Calculated properties

| crystal | space group | system | theory | result |
|---|---|---|---|---|
| V3S4 | P63/m | interstitial Ag | r2SCAN | binding energy of one added Ag atom -0.84 eV; volume that one added Ag atom takes up 5.3 Å³; change of the cell's net moment with one Ag atom added 0.96 μB |
| MgZr<sub>3</sub>N<sub>4</sub> | No. 139 | (100)-oriented surface | r2SCAN | adsorption energy of whole H2O in r2SCAN -0.65 eV |